Simulation summary

r²SCAN on r²SCAN+rVV10 geometries gives a surface O atom (bonded to Hf, and to Ta of the adsorbate; accepting an H bond from O; level with the adsorbate-free surface's top heavy atom) beside the adsorbed product of the step O-H* + Ta(NtBu)(NEt2)3 → O-Ta(NtBu)(NEt2)2* + HNEt2 on hydroxylated monoclinic HfO2(-111), with 2.3 terminal OH and 2.3 bridging OH per nm² (coverage 0.76 per nm²) (remark: the product may have lower forms) a Bader charge of O (ground state) of -1.18 e and a Bader charge of O (with the core hole, counting its charge) of -0.73 e.